First-principles data

Compound	Space group	Case	Theory	Remark	Result
A15 Zr3Sn	Pm-3n	-	MACE-MPA-0 (machine-learned potential)	without LO-TO splitting	top zone-centre optical mode 208 cm^-1
Zr3Ag4Ge2	P-62m, #189	under biaxial strain of -2% in the (0001) plane	DFT (PBE)	-	perpendicular strain ε⊥ along the (0001) normal 3.049 %
TiGeO4	Cmmm, #65	under biaxial strain of +0.5% in the (010) plane	DFT (PBE)	-	atomic volume 10.5 Å^3/atom
NbTiO4	Pc, #7	-	MACE-MPA-0 (machine-learned potential)	-	Voigt–Reuss–Hill shear modulus 70.51 GPa; E_VRH 185.1 GPa; Poisson's ratio (Voigt–Reuss–Hill average) 0.312; isotropic aggregate VP 6.863 km/s; polycrystalline transverse sound velocity 3.584 km/s; θD from elastic constants 548.2 K
ZnPtAs2	R3m, #160	-	DFT (PBE)	-	mean density of states in a window of roughly ±0.2 eV centred on EF 0.533 states/eV per atom; average Fermi velocity 5.667 10⁵ m/s
Re2Si	P63/mmc, #194	-	DFT (r2SCAN)	-	mean density of states in a window of roughly ±0.2 eV centred on EF 0.882 states/eV per atom
NbMn2Al	Fm-3m, #225	↑↓↑↓ spin stacking of (110) planes	DFT (PBE)	-	mean density of states in a window of roughly ±0.4 eV centred on EF 0.929 states/eV per atom; highest spin moment of any atom 1.191 μB; energy difference ΔE with respect to the ferromagnetically initialised state 60.52 meV per Mn atom
ZnZrO2Se	P4/mmm, #123	at the lattice parameters of CdZrO2Se	DFT (PBEsol)	-	mean NN distance 2.334 Å; average nearest-neighbor distance at the 4-coordinate Zn site 2.840 Å
WMoSe2Te2	P-6m2, #187	-	HSE06@PBE	-	calculated Eg 1.05 eV
Fe4SeTe3	P4mm	-	PBE+D3(BJ)	-	net magnetic moment μ 0.98 μ_B/atom
cubic MnZrF6	-	-	DFT (PBE)	-	incompressibility 70 GPa
W15Co	Pm-3m, #221	-	PET-OMat-S (machine-learned potential)	without LO-TO splitting	top zone-centre optical mode 214 cm^-1
Mg3ZnS4	Pm-3m	-0.75% biaxial strain in the (001) plane	PET-OMAD-S+D3(BJ) (machine-learned potential)	-	strain-induced change in total energy 1.193 meV per atom; average in-plane stress (tensile positive) -1.562 GPa
Sn2BiTaO6	Fm-3m, #225	at the lattice parameters of Pb2BiTaO6	DFT (PBE)	-	mean NN distance 2.230 Å; average nearest-neighbor distance at the 12-coordinate Sn site 3.041 Å
Ag2VGeO5	P4/nmm	-	PBE+U	-	atomic volume 13.9 Å^3/atom
Ga5As4Sb	Cm, #8	uniaxial strain ∥ [010]: +3%, transverse dimensions constant	DFT (PBEsol)	-	mean NN distance 2.480 Å; shortest Sb–neighbor distance in the first coordination shell 2.620 Å; maximum distance from Sb to its first-shell neighbors 2.638 Å